Simulation summary

Pca2₁ Hf₀.₅Zr₀.₅O₂ with 6.25% Ge on the cation sites, (001) film at -1% biaxial strain, one quasi-random Hf15Zr15Ge2O64 cell, uniform polarization reversal with oxygen crossing the cation planes, through Pbcm; DFT (LDA) (remark: not checked against measurements); switching barrier 143.7 meV per formula unit; energy of the reversed state relative to the start, with the dopants left in place 1.6 meV per formula unit; spontaneous polarization (half the charge switched along c) 74.3 μC/cm²
unsupported 8-cation-layer ZrO₂ (110) slab cleaved from the monoclinic P21/c phase, at -1.5% biaxial strain, bare; r2SCAN+rVV10 (remark: not checked against measurements); effective coordination number in cation layer 1 (counted from the surface, mean of both faces) 5.4; effective coordination number in cation layer 2 (counted from the surface, mean of both faces) 6.5; effective coordination number in cation layer 3 (counted from the surface, mean of both faces) 6.8; effective coordination number in cation layer 4 (counted from the surface, mean of both faces) 6.7
the gas-phase addition MoOCl4 + BH3 → MoH(BH2O)Cl4; ωB97M-V//ωB97X-D3(BJ); Eckart tunneling factor at the highest transition state (100 °C) 1; Eckart tunneling factor at the highest transition state (200 °C) 1; Eckart tunneling factor at the highest transition state (300 °C) 1; Eckart tunneling factor at the highest transition state (400 °C) 1
antiperovskite La₃InN (space group Pm3̄m, No. 221), r2SCAN structure; PBEsol + Boltzmann transport with a constant mean free path (remark: not checked against measurements; without dispersion, so weakly bound layers or chains may lie too far apart); transverse orbital magnetoresistance Δρ/ρ (averaged over three axes, with field times mean free path at 100 T nm) 1.3 %; transverse orbital magnetoresistance Δρ/ρ (averaged over three axes, with field times mean free path at 1000 T nm) 29 %; longitudinal orbital magnetoresistance Δρ/ρ (averaged over three axes, with field times mean free path at 100 T nm) 0.46 %; longitudinal orbital magnetoresistance Δρ/ρ (averaged over three axes, with field times mean free path at 1000 T nm) 6.0 %
wurtzite AlN, Sb incorporated on the Al sublattice, charge -2, no free-carrier scattering, averaged over directions; PBEsol (partly with r2SCAN force constants) + T-matrix and Boltzmann transport (remark: the same calculation in r2SCAN missed its lab check on dopants that give free carriers; the defect's scattering is probably a little low; from a small supercell, whose images affect the defect strongly); lattice thermal conductivity at 300 K (1e17 defects/cm³) 310 W/(m K); lattice thermal conductivity at 300 K (1e18 defects/cm³) 288 W/(m K); lattice thermal conductivity at 300 K (1e19 defects/cm³) 196 W/(m K); lattice thermal conductivity at 300 K (1e20 defects/cm³) 72.7 W/(m K)
bare Cu(100), surface Cu atom (bonded to 12 Cu; 1.7 Å below the surface's top heavy atom; one of 16 alike); RPBE ΔSCF on r2SCAN+rVV10 geometries; core-level Cu 2p3/2 binding energy (from the Fermi level, calibrated to one measured line) 932.77 eV; core-level Cu 2p3/2 binding-energy shift (relative to the substrate's own line) -0.04 eV
zinc-blende InAs (space group F-43m), interstitial Pd; DFT-HSE06 (remark: a lower state may be missing; spin-orbit coupling matters here, and is left out; less sure for a partly filled d or f shell; a charge may not be stable; this method missed its lab check); transition level above valence band (+1/0) 0.06 eV; transition level below conduction band (+1/0) 0.36 eV
GaSb (space group F4̄3m, No. 216), (111) intrinsic stacking fault, under 3% compressive strain along the plane's normal, counting the work against that constant stress, repeated every 48 Å; HSE06 on r2SCAN geometries (remark: not checked against measurements; a shift away from the gap comes only from the repetition); theoretical band gap narrowing 0.104 eV; valence band edge relative to the perfect crystal's -0.008 eV; conduction band edge relative to the perfect crystal's -0.112 eV
Ge (space group Fd3̄m, No. 227), F_i at the 90° Shockley partial, Burgers vector 1/6⟨112⟩, line along ⟨110⟩, glide plane (111), core structure: glide set, with the double-period reconstruction, one defect per 16.1 Å of line; HSE06 on r2SCAN geometries (remark: the same calculation in r2SCAN missed its lab check in Si; an electronic state is unsure); binding energy to the dislocation (positive if they attract, Fermi level 0.04 eV above the valence band) 0.83 eV; binding energy to the dislocation (positive if they attract, Fermi level 0.61 eV above the valence band) 0.63 eV
CO₂/Pt(111) adsorption system; r2SCAN+rVV10//rev-vdW-DF2 (remark: the same calculation in rev-vdW-DF2 missed its lab check); adsorption energy (negative if bound) -0.26 eV; formation energy (against H2O(g), CH4(g) and H2(g)) 2.06 eV
the reaction Me-amd* + HCOOH* → HMe-amd* + HCOO* on Ru(0001), HMe-amd: N,N'-dimethylacetamidine, Me-amd: N,N'-dimethylacetamidinate; optB88-vdW//rev-vdW-DF2 (remark: the same calculation in rev-vdW-DF2 missed its lab check); activation barrier from the separately adsorbed reactants 0.26 eV
*CH₂CH → *CH₂C + *H on TaSi₂(101̄2) (Si-terminated); rev-vdW-DF2 (remark: not checked against measurements); reaction energy (each species adsorbed separately) -0.13 eV
Al_3 on TiN(111) with the next N plane completely substituted by O, unreacted with the surface; DFT-PBEsol (remark: the same calculation in r2SCAN+rVV10 missed its lab check; an idealized termination); energy of the heaped or upright form less the flat-lying form 0.60 eV
an isolated pair of neutral He and Tc atoms, lowest electronic state found, classical scattering by the repulsive part of the potential, by centre-of-mass energy; scalar-relativistic CCSD(T) (remark: not checked against measurements); momentum-transfer cross section (at 100 eV) 1.56 Å²; momentum-transfer cross section (at 300 eV) 0.802 Å²; momentum-transfer cross section (at 1000 eV) 0.328 Å²; momentum-transfer cross section (at 3000 eV) 0.115 Å²
the gas-phase ion-pair formation e⁻ + BHMeCl → BMeCl⁺ + H⁻ + e⁻; PBE0-D3(BJ)//ωB97X-D3(BJ) (remark: not checked against measurements); thermochemical threshold energy at 0 K 10.42 eV
Li₂CdSn (space group Fm3̄m, No. 225); PBEsol + Boltzmann transport with electron-phonon scattering (remark: the same calculation in r2SCAN missed its lab check; the lattice has imaginary phonons at 295 K in one or more functionals); phonon-limited resistivity at 295 K 18.2 μΩ cm; electron mean free path at 295 K, as ρλ over the phonon-limited resistivity 6.39 nm
Si(100)-(2×1), with one H on each dimer atom, etch step Cl2(g) → Cl (on a further Si) + Cl (on the site's own Si and its neighbour Si), with the surface's Si-Si parted (the first reaction of Cl2 near the Si-H end group's bond of (*Si)2(*SiH)SiH), 1.18 nm² cell; r2SCAN+rVV10; Cl-Cl distance at the transition state (a bond that the reaction breaks) 2.25 Å; lower bound on the transition state's imaginary frequency 135 cm-1
reaction of the NH₂O⁻ anion with SiF₃–OSi(OH)₃ (model compound for SiO₂) that cleaves the Si–O linkage in water, 3 further explicit waters, etchant at 1 mol/L, an alternative to the lowest path found, associative path; ωB97M-V/C-PCM//B3LYP-D4 (remark: this method missed its lab check); Gibbs energy barrier at 25 °C (largest rise from the reactants or any minimum reached first) 55.1 kJ/mol
amorphous In-Ga-Zn-O (In:Ga:Zn = 1:3:6), O atom (bonded to 1 Ga and 2 Zn at 1.80 to 1.99 Å), defect-free, quenched sample 2; r2SCAN with semicore states (remark: such values missed their lab check; a learned potential made the glass); quadrupole coupling C_Q of ¹⁷O 5.57 MHz
wurtzite AlN with Ca on 2.08% of the cation sites and O on 2.08% of the anion sites, stress-free, one quasi-random Al47CaN47O cell; DFT-PBEsol (remark: the same calculation in r2SCAN+rVV10 missed its lab check); optical permittivity perpendicular to c 4.55; optical permittivity along c 4.77
thermal ALD of RhAl on Al/Rh-terminated RhAl(110) from Rh(C2H4)2Cp, then Al(CH3)3, then H2, doses: 10 Pa for 2 s then 100 Pa for 10 s then 100 Pa for 10 s, with 5 s purges; a mean-field microkinetic model on RPBE//rev-vdW-DF2 (worse than guessing on published processes) (remark: this model missed its lab check; the model has no sink for the precursor's carbon, so any that stays limits growth; no growth of RhAl, with solid C favoured; that may be false, as this functional puts deposition too far uphill; not yet steady); net Al growth per cycle (300 °C) 0.12 atoms/nm²; net Rh growth per cycle (300 °C) 0.00 atoms/nm²
clean (111) facet of Ir, MoOCl4 adsorbed, 1.02 nm² cell; transition-state theory on r2SCAN+rVV10 (remark: a lower, reacted state exists; the adsorbed molecule has a nearly broken bond); Arrhenius activation energy of molecular desorption (250 °C) 3.34 eV; log10 of the prefactor of molecular desorption in s⁻¹ (250 °C) 18.0; log10 of the rate constant of molecular desorption in s⁻¹ (150 °C) -21.8; log10 of the rate constant of molecular desorption in s⁻¹ (250 °C) -14.2; log10 of the rate constant of molecular desorption in s⁻¹ (350 °C) -9.0; log10 of the rate constant of molecular desorption in s⁻¹ (450 °C) -5.3
strontium-doped HfO₂ in the polar Pca2_1 phase, Sr on 3.12% of cation sites with compensating V_O on 1.56% of O sites, (111) film at +2% biaxial strain, one quasi-random Hf31SrO63 cell, single domain, axis 1 the long one and 3 along the polarization as counted from fluorite; r2SCAN+rVV10 (remark: not checked against measurements); elastic constant C44 86 GPa; elastic constant C55 70 GPa; elastic constant C66 109 GPa
gas-phase dissociative ionization e⁻ + BH2(OSiMe3) → BH(OSiMe3) + H⁺ + 2 e⁻; B2GP-PLYP-D3(BJ)//ωB97X-D3(BJ) (remark: not checked against measurements); thermochemical threshold energy at 0 K 17.85 eV